DFT results

- GdVO4(100)/AgCd2GaS4(100) interface: r²SCAN+rVV10 with HSE06 band edges (remark: 4f levels left out) valence band discontinuity ΔEv (positive if higher in the film) -2.29 eV, conduction band discontinuity ΔEc (positive if higher in the film) -0.05 eV
- AlAs(110)/Ge(110) interface: r²SCAN+rVV10 with HSE06 band edges valence band discontinuity ΔEv (positive if higher in the film) -1.29 eV; vs lab value: the interface of Ge with AlAs: valence band offset 0.93 eV (Ge's edge is the higher, 300 K)